Simulation summary

| compound | space group | system | method | remark | result |
|---|---|---|---|---|---|
| CdO | Fm-3m | Na substituting for Cd, 3.7% Na | r2SCAN | - | a 4.700 Å; ⟨dNN⟩ (dopant site, 6-fold coordination) 2.413 Å; ΔV/V (per-atom volumes) -0.391 % |
| barium cobaltate (BaCoO3) | Cmcm | (100) surface, slab thickness = 8.5 Å | HSEsol | - | largest on-site spin moment 2.177 Bohr magnetons |
| Hf4GaAsN2(11-20) | P-6m2 | slab thickness = 4.9 Å | HSE06 | doubtful: it includes the strain energy of another functional's geometry | surface energy σ 1.79 J m-2 |
| ordered Sn0.8Ge0.2Se2 | C2/m | two-dimensional (2D) nanosheet, 1 monolayer | HSE03 | - | valence band maximum below the vacuum level 6.34 eV |